When Mo₅P₆ (space group P-6m2) is calculated with DFT (r2SCAN), the density is 6.75 g/cm³, the energy above competing phases is 10 meV/atom, the cohesive energy is 5.06 eV/atom and the states at Fermi level is 0.29 per eV per atom.

When scheelite DyO₄V is calculated with DFT (r2SCAN), the density is 6.54 g/cm³ and the energy above competing phases is 22 meV/atom.

When Hf₂RbScTe₆ (space group P-31m) is calculated with r2SCAN+rVV10, the density is 5.42 g/cm³, the energy above competing phases is 12 meV/atom and the cohesive energy is 4.51 eV/atom.

When W2Re2O13 (space group C2) is calculated with r2SCAN+U+rVV10, the density is 6.42 g/cm³ and the energy above competing phases is 43 meV/atom.

We ran r2SCAN+rVV10 on N₂RaTi (space group P2₁/c) and found that its density is 6.76 g/cm³, its energy above competing phases is -114 meV/atom and its cohesive energy is 5.51 eV/atom.

When MoPt2 (space group Immm) is calculated with DFT (r2SCAN), the density is 17.81 g/cm³, the energy above competing phases is -70 meV/atom, the cohesive energy is 6.05 eV/atom and the states at Fermi level is 0.60 per eV per atom.

We ran r2SCAN+rVV10 on KInGe4Se6S4 (space group C2221) and found that its density is 3.69 g/cm³, its energy above competing phases is 11 meV/atom and its cohesive energy is 3.54 eV/atom.

We ran DFT (r2SCAN) on HfPd₂Zr₃ (space group Fmm2) and found that its density is 9.17 g/cm³, its energy above competing phases is 24 meV/atom, its cohesive energy is 5.75 eV/atom and its states at Fermi level is 0.77 per eV per atom.